Fe4 P12 Y1 (Im-3, #204), Se_P, with 8.33% selenium
functional: HSE06
remark: doubtful: the average over energy may be far from the value at the Fermi level itself, and can even change the other way
density of states within about 0.4 eV of the Fermi level: 0.043 states/eV per atom

TiMo3Se8 (Pmm2), As substituting for Se (site 3 of 4), 1 in 16
functional: rMS-RPBEl
density of states within about 0.4 eV of the Fermi level: 0.483 states/eV per atom